DFT results

- C16H8F6 [C2/c]: r²SCAN+rVV10 electron band mass 3.80 mₑ
- RhF3 [R-3c]: r2SCAN first-neighbor distance r(Rh–F) 1.98 Å
- BiCu2O4 [Fddd]: r2SCAN volume dependence of the magnetic moment, ∂ln m/∂ln V -0.20, bulk modulus of elasticity 78.9 GPa
- Ca2Ir2Sn [Immm]: r2SCAN calculated E_gap 0.00 eV